Simulation summary

Q: What does PBEsol+DMFT give for an isolated sheet of AsCo₂Te₂ in P6₃/mmc, hexagonal (4 layers)?
A: The largest lasting magnetic moment of any d shell in the paramagnetic regime is 0.107 μB, the largest instantaneous d-shell moment m_inst is 1.352 μB and the quasiparticle mass enhancement factor m*/m_b is 1.250.

Q: What does PBEsol+DMFT give for a (10-10) thin film of AlCo₃Sc₂ (about 9 Å thick (on the ordered crystal's own axes), with Fe for the outermost Co)?
A: The largest lasting magnetic moment of any d shell in the paramagnetic regime is 2.202 μB and the largest instantaneous d-shell moment m_inst is 2.480 μB.

Task: estimate the PBEsol+DMFT result for the point defect Sc_{Ba} in cubic perovskite BaMoO₃ in Pm-3m, cubic (25% Sc).
Answer: largest lasting magnetic moment of any d shell in the paramagnetic regime 0.715 μB and largest instantaneous d-shell moment m_inst 1.845 μB

Q: What does PBEsol+DMFT give for the (0 0 1) surface plane of BPd₂ in Pnnm, orthorhombic (6.2 Å film)?
A: The largest lasting magnetic moment of any d shell in the paramagnetic regime is 0.000 μB, the largest instantaneous d-shell moment m_inst is 0.750 μB and the quasiparticle mass enhancement factor m*/m_b is 1.014.

Task: estimate the PBEsol+DMFT result for AlCr in Pnma, orthorhombic.
Answer: largest lasting magnetic moment of any d shell in the paramagnetic regime 0.214 μB, largest instantaneous d-shell moment m_inst 2.005 μB and quasiparticle mass enhancement factor m*/m_b 1.276

Task: estimate the PBEsol+DMFT result for the (110) surface of TiCo2Ge in Fm-3m (4.1 Å film).
Answer: largest lasting magnetic moment of any d shell in the paramagnetic regime 0.142 μB, largest instantaneous d-shell moment m_inst 1.592 μB and quasiparticle mass enhancement factor m*/m_b 1.298

Q: What does PBEsol+DMFT give for dititanium carbide (Ti₂C) in Fd-3m, cubic?
A: The largest lasting magnetic moment of any d shell in the paramagnetic regime is 0.065 μB and the largest instantaneous d-shell moment m_inst is 1.566 μB.

Task: estimate the PBEsol+DMFT result for the (1 0 0) surface plane of titanium orthosilicate (TiSiO₄) in P-42₁m, tetragonal (6.6 Å film).
Answer: largest lasting magnetic moment of any d shell in the paramagnetic regime 0.000 μB and largest instantaneous d-shell moment m_inst 1.183 μB

Q: What does PBEsol+DMFT give for TaNb2W6Al3 in Immm?
A: The largest lasting magnetic moment of any d shell in the paramagnetic regime is 0.033 μB, the largest instantaneous d-shell moment m_inst is 1.616 μB and the quasiparticle mass enhancement factor m*/m_b is 1.003.

Q: What does PBEsol+DMFT give for the point defect P_{S} (site 2 of 4) in NbS₈V₂W in Imm2, orthorhombic (1 in 16)?
A: The largest lasting magnetic moment of any d shell in the paramagnetic regime is 0.352 μB and the largest instantaneous d-shell moment m_inst is 1.847 μB.

Task: estimate the PBEsol+DMFT result for the (11-20) surface plane of CoNi in P-6m2, hexagonal (3.7 Å film).
Answer: largest lasting magnetic moment of any d shell in the paramagnetic regime 1.684 μB and largest instantaneous d-shell moment m_inst 1.899 μB

Task: estimate the PBEsol+DMFT result for C₄CoHgN₄S₄ in I-4, tetragonal.
Answer: largest lasting magnetic moment of any d shell in the paramagnetic regime 2.744 μB and largest instantaneous d-shell moment m_inst 2.806 μB

Q: What does PBEsol+DMFT give for CoPdTi₂ in P4/mmm, tetragonal?
A: The largest lasting magnetic moment of any d shell in the paramagnetic regime is 0.402 μB and the largest instantaneous d-shell moment m_inst is 1.651 μB.

Task: estimate the PBEsol+DMFT result for Hf substituting for Ti in L12 TiAl3 in Pm-3m (1 in 8).
Answer: largest lasting magnetic moment of any d shell in the paramagnetic regime 0.174 μB and largest instantaneous d-shell moment m_inst 1.655 μB

Q: What does PBEsol+DMFT give for nickel aluminate (NiAl₂O₄) in I4₁/amd, tetragonal?
A: The largest lasting magnetic moment of any d shell in the paramagnetic regime is 1.935 μB and the largest instantaneous d-shell moment m_inst is 1.954 μB.

Task: estimate the PBEsol+DMFT result for the neutral point defect V_{Ga} in CCr₃Ga in Cmcm, orthorhombic (30-atom cell).
Answer: largest lasting magnetic moment of any d shell in the paramagnetic regime 0.758 μB and largest instantaneous d-shell moment m_inst 2.162 μB

Task: estimate the PBEsol+DMFT result for the (1 1 0) surface plane of Al₃MnRh₂ in P4/mmm, tetragonal (8.3 Å film).
Answer: largest lasting magnetic moment of any d shell in the paramagnetic regime 3.071 μB and largest instantaneous d-shell moment m_inst 3.309 μB

Q: What does PBEsol+DMFT give for the (1 0 0) surface plane of H₄PdRb₂ in P4₂/mnm, tetragonal (11.6 Å film)?
A: The largest lasting magnetic moment of any d shell in the paramagnetic regime is 0.018 μB and the largest instantaneous d-shell moment m_inst is 0.660 μB.

Q: What does PBEsol+DMFT give for the neutral point defect V_{Cr} (site 2 of 2) in Ba₂Cr₂O₈Sr in R3m, rhombohedral (26-atom cell)?
A: The largest lasting magnetic moment of any d shell in the paramagnetic regime is 1.628 μB and the largest instantaneous d-shell moment m_inst is 2.153 μB.

Task: estimate the PBEsol+DMFT result for the point defect Cu_{Si} in HP3-silicon disulfide (1 in 8).
Answer: largest lasting magnetic moment of any d shell in the paramagnetic regime 0.019 μB and largest instantaneous d-shell moment m_inst 0.385 μB

Task: estimate the PBEsol+DMFT result for the neutral point defect V_{O} (site 4 of 6) in FeLaO₆SnSr in Pc, monoclinic (40-atom cell) (remark: not the ground state).
Answer: largest lasting magnetic moment of any d shell in the paramagnetic regime 4.700 μB and largest instantaneous d-shell moment m_inst 4.728 μB

Q: What does PBEsol+DMFT give for clinopyroxene manganese metagermanate (remark: not the ground state)?
A: The largest lasting magnetic moment of any d shell in the paramagnetic regime is 4.858 μB and the largest instantaneous d-shell moment m_inst is 4.872 μB.

Task: estimate the PBEsol+DMFT result for ordered MnAl₀.₅Ga₂.₅ in C222, orthorhombic.
Answer: largest lasting magnetic moment of any d shell in the paramagnetic regime 2.566 μB and largest instantaneous d-shell moment m_inst 2.988 μB

Q: What does PBEsol+DMFT give for the point defect I_{Se} (3-fold site) in Na₂Se₄TaV in P-6m2, hexagonal (1 in 16) (remark: doubtful: the result may owe much to the strain of another method's geometry)?
A: The largest lasting magnetic moment of any d shell in the paramagnetic regime is 2.627 μB and the largest instantaneous d-shell moment m_inst is 2.948 μB.

Task: estimate the PBEsol+DMFT result for the (11-20) surface plane of chromium dinitride (CrN₂) in P-6m2, hexagonal (9.4 Å film).
Answer: largest lasting magnetic moment of any d shell in the paramagnetic regime 2.887 μB and largest instantaneous d-shell moment m_inst 3.220 μB

Q: What does PBEsol+DMFT give for Mg substituting for V in C15 TaV2 in Fd-3m (1 in 16)?
A: The largest lasting magnetic moment of any d shell in the paramagnetic regime is 0.203 μB and the largest instantaneous d-shell moment m_inst is 1.893 μB.

Task: estimate the PBEsol+DMFT result for the neutral point defect V_{Mn} in double perovskite MnNiO₆Sc₂ (40-atom cell) (remark: not the ground state).
Answer: largest lasting magnetic moment of any d shell in the paramagnetic regime 2.946 μB and largest instantaneous d-shell moment m_inst 3.154 μB

Q: What does PBEsol+DMFT give for a (100) thin film of dicobalt nitride (Co₂N) (about 8 Å thick, with Zn for the outermost Co)?
A: The largest lasting magnetic moment of any d shell in the paramagnetic regime is 0.326 μB, the largest instantaneous d-shell moment m_inst is 1.563 μB and the quasiparticle mass enhancement factor m*/m_b is 1.553.

Q: What does PBEsol+DMFT give for InNi₂O₆Ti in R3, rhombohedral?
A: The largest lasting magnetic moment of any d shell in the paramagnetic regime is 1.405 μB, the largest instantaneous d-shell moment m_inst is 1.692 μB and the quasiparticle mass enhancement factor m*/m_b is 5.323.

Task: estimate the PBEsol+DMFT result for Heusler AlCo₂Nb.
Answer: largest lasting magnetic moment of any d shell in the paramagnetic regime 0.569 μB and largest instantaneous d-shell moment m_inst 1.709 μB

Q: What does PBEsol+DMFT give for the (0001) surface plane of CoFe₄Ga₂ in R-3m, rhombohedral (11.6 Å film)?
A: The largest lasting magnetic moment of any d shell in the paramagnetic regime is 2.555 μB and the largest instantaneous d-shell moment m_inst is 2.755 μB.

Q: What does PBEsol+DMFT give for the point defect Sc_{Nb} in niobium monosulfide (NbS) in P3m1, trigonal (1 in 18)?
A: The largest lasting magnetic moment of any d shell in the paramagnetic regime is 0.131 μB and the largest instantaneous d-shell moment m_inst is 1.721 μB.